{"formula": "amorphous SiO2 of low density", "case": "one triplet O2 molecule, at one cell's bottleneck, in a ring of 8 Si and 8 O atoms, centred 2.37 Å from the nearest atom of the undisturbed glass, closest contact O to O 2.59 Å", "xc": "r2SCAN+rVV10", "remark": "the glass is a bond-switching model; the search can miss sites where the gas takes an electron or reacts", "site-to-site jump distance across the barrier [Å]": 4.5, "maximum net displacement of a glass atom in the jump over the barrier [Å]": 0.2, "migration energy E_m for that individual jump from its shallower side, computed with coarser settings [eV]": 0.23, "diffusion barrier of that individual hop from its more stable site, with coarser settings [eV]": 0.52}